Computed values

Calculations on Hf4Ti4NiPd3 (space group Pm) with r2SCAN yield a mean distance from Ni to its 9 nearest neighbours of 2.726 Å and a mean distance from Pd to its 9 nearest neighbours of 2.793 Å.